First-principles data

## diamond cubic elemental silicon [Fd-3m, #227], Co–B complex (Co(i)–B(Si)), charge 0, spin 1, about C3v symmetry, nucleus: Si with 4 Si at 2.36 to 2.39 Å and 1 Co at 2.79 Å, 2.79 Å from the atom with the most spin, mean of 3 alike
DD-PBE0 on HSE06 geometries results
remark: the isotropic part lacks core polarization
²⁹Si a_iso: -12.5 MHz
²⁹Si anisotropic HFCC A_aniso (A∥ = A_iso + 2A_aniso): -1.41 MHz